Calculated properties

Calculations on AlAg in R-3m with r²SCAN yield an electronic DOS in a window of about ±0.2 eV centered on the Fermi energy of 0.293 states/eV per atom, a mean Fermi velocity ⟨vF⟩ of 10.53 10⁵ m/s, an intraband plasma frequency ωp (isotropic average) of 8.034 eV, an unscreened plasma energy in the basal plane of 8.468 eV, an unscreened plasma frequency along c of 7.085 eV and a direction-averaged ρλ of 9.134 10⁻¹⁶ Ω m².
With PET-OMAD-S (machine-learned potential), we obtain for CdZn2O3 in I-4m2 (remark: without LO-TO splitting) a highest optical phonon frequency at Γ of 504 cm⁻¹.
With DFT-LDA, we obtain for NiAs-type SnCu (under uniaxial strain of -1% in the [0001] direction) a theoretical band gap of 0.00 eV.
Calculations on AuCu3-type YIn3 in Pm-3m ((001) biaxial strain, ε = +1%) with DFT-LDA yield a lowest zone-centre optic mode frequency (negative when imaginary) of 91.14 cm⁻¹.